r2SCAN run on Be₂Co₄KAs₂ in P4/mmm finished: net moment = 0.00 μB per atom
r2SCAN run on CrMnRbSe₂ in P3m1 finished: net moment = 0.00 μB per atom
r2SCAN+U run on K₂CoVO₅H in Cc finished: net moment = 0.00 μB per atom
r2SCAN run on LiBS3 in Aea2 finished: net moment = 0.00 μB per atom
HSE06 run on Zn₂CuSr₂As₃ in P6₃/mmc finished: net moment = 0.00 μB per atom
r2SCAN+rVV10 run on Rb₃(OH)₃·2H₂O in Pm finished: net moment = 0.00 μB per atom
HSEsol run on Hf₂BiRbO₆ in P4mm finished: net moment = 0.00 μB per atom
r2SCAN run on Mg2NbN3 in Cc finished: net moment = 0.00 μB per atom
r2SCAN+rVV10 run on CdHg₂Tl₂Se₄ in C2/m finished: net moment = 0.00 μB per atom
r2SCAN+rVV10 run on SnThSrTe₄ in I2₁2₁2₁ finished: net moment = 0.00 μB per atom
r2SCAN+rVV10 run on NiCs₂Se₆ in C2/m finished: net moment = 0.00 μB per atom
r2SCAN run on TlPd₂Y in Fm3̄m finished: net moment = 0.00 μB per atom